Calculations on the LaPtNiSi<sub>2</sub> (100) surface [I4mm] (4.2 Å film) with PBEsol yield an electronic density of states near the Fermi level (within about 0.2 eV) of 1.004 states/eV per atom.
Calculations on GeSb [Fm-3m] with LDA yield an electronic density of states near the Fermi level (within about 0.2 eV) of 0.478 states/eV per atom and an average Fermi velocity of 14.65 10⁵ m/s.
With PBE, we obtain for the beta-FeB (001) surface [Pnma] (6.0 Å film) an electronic density of states near the Fermi level (within about 0.2 eV) of 0.632 states/eV per atom, a spin polarization near the Fermi level of -38.03 % and a maximum site-projected spin moment of 2.049 μB.
With PBE, we obtain for the (101) surface of CuO [P42/mmc] (5.0 Å film) an electronic density of states near the Fermi level (within about 0.2 eV) of 0.655 states/eV per atom.
Calculations on the ordered In<sub>0.5</sub>Ga<sub>0.5</sub>Te (11-20) surface [R-3m] (8.4 Å film) with PBE yield an electronic density of states near the Fermi level (within about 0.2 eV) of 0.383 states/eV per atom.
With PBE, we obtain for the Mo<sub>3</sub>B<sub>2</sub> (100) surface [P4/mbm] (6.0 Å film) an electronic density of states near the Fermi level (within about 0.2 eV) of 0.501 states/eV per atom.
With RPBE, we obtain for the ZrCrRu<sub>2</sub> (110) surface [P4/mmm] (6.7 Å film) an electronic density of states near the Fermi level (within about 0.2 eV) of 1.422 states/eV per atom, a spin polarization near the Fermi level of 39.04 % and a maximum site-projected spin moment of 3.044 μB.
Calculations on the CoAl<sub>7</sub> (110) surface [P2/m] (12.1 Å film) with r²SCAN (remark: doubtful) yield an electronic density of states near the Fermi level (within about 0.2 eV) of 0.447 states/eV per atom.
Calculations on the (110) surface of B2 MgAu [Pm-3m] (14.0 Å film) with PBEsol yield an electronic density of states near the Fermi level (within about 0.2 eV) of 0.300 states/eV per atom.
Calculations on the body-centered cubic Nb (111) surface (6.7 Å film) with optB88-vdW yield an electronic density of states near the Fermi level (within about 0.2 eV) of 0.985 states/eV per atom.
With PBEsol, we obtain for CsCl-type LiAg an electronic density of states near the Fermi level (within about 0.2 eV) of 0.292 states/eV per atom.
With r²SCAN, we obtain for the Ti<sub>4</sub>CN<sub>3</sub> (11-20) surface [R-3m] (7.5 Å film) an electronic density of states near the Fermi level (within about 0.2 eV) of 0.394 states/eV per atom.